* aluminium nitride, Si dopant on a N site (Si_N), charge +2, spin 3/2, about C3v symmetry, nucleus: Al with 3 N at 1.84 Å and 1 Si at 2.39 Å, 2.39 Å from the atom with the most spin, mean of 3 alike: HSE06 (remark: the isotropic part lacks core polarization) a_iso(²⁷Al) 14.7 MHz, ²⁷Al dipolar hyperfine coupling b (A∥ = a_iso + 2b) 6.77 MHz
* corundum (aluminum(III) oxide), P dopant on an Al site (P_Al), charge +1, spin 1/2, about C3 symmetry, nucleus: Al with 6 O at 1.82 to 2.11 Å, 3.42 Å from the atom with the most spin, mean of 3 alike: HSE06 (remark: this charge is never the stable one; the isotropic part lacks core polarization) a_iso(²⁷Al) 5.39 MHz, ²⁷Al dipolar hyperfine coupling b (A∥ = a_iso + 2b) 0.77 MHz
* 4H-carborundum, Al–H defect pair (Al_Si–Hᵢ), 4H polytype, charge -1, spin 1/2, on the quasi-cubic site of Si, about Cs symmetry, nucleus: Al with 4 C at 1.97 to 1.99 Å, part of the defect, 2.38 Å from the atom with the most spin: r²SCAN on HSE06 geometries (remark: this charge is never the stable one; the isotropic part lacks core polarization) a_iso(²⁷Al) 28.2 MHz, ²⁷Al dipolar hyperfine coupling b (A∥ = a_iso + 2b) 1.94 MHz
* sinoite (disilicon dinitride oxide), Al–H defect pair (Al_Si–Hᵢ), charge +1, spin 1/2, about C1 symmetry, nucleus: Al with 1 O at 1.68 Å and 3 N at 1.78 to 1.93 Å, part of the defect, 1.88 Å from the atom with the most spin: PBEsol on HSE06 geometries (remark: the isotropic part lacks core polarization) a_iso(²⁷Al) -14.6 MHz, ²⁷Al dipolar hyperfine coupling b (A∥ = a_iso + 2b) 0.32 MHz
* anatase (titanium(IV) oxide), Al dopant on a Ti site (Al_Ti), charge +1, spin 1, about Cs symmetry, nucleus: Al with 6 O at 1.87 to 2.06 Å, part of the defect, 1.98 Å from the atom with the most spin: PBEsol on HSE06 geometries (remark: a lower, rearranged state exists; the isotropic part lacks core polarization) a_iso(²⁷Al) -14.8 MHz, ²⁷Al dipolar hyperfine coupling b (A∥ = a_iso + 2b) -0.28 MHz